transition-state theory on optB88-vdW//r2SCAN+rVV10 predicts that the reaction O-H* + Si2Cl6 → O-Si(SiCl3)Cl2* + HCl on methylated amorphous SiO$_{2}$ with 2.8 × 10¹⁴ Si-CH$_{3}$/cm² and 1.4 × 10¹⁴ OH/cm² (SiOCH model) (1.45 nm² cell, gas at 10 Pa) (remark: r2SCAN+rVV10 missed its lab check on sticking probabilities; one patch of a glass that a learned potential made; the slab may have a lower form) has a log10 of the net rate per site in s⁻¹ at 150 °C, ignoring competing reactions of -4.0, a log10 of the net rate per site in s⁻¹ at 250 °C, ignoring competing reactions of -3.6, a log10 of the net rate per site in s⁻¹ at 350 °C, ignoring competing reactions of -3.4 and a log10 of the net rate per site in s⁻¹ at 450 °C, ignoring competing reactions of -3.1.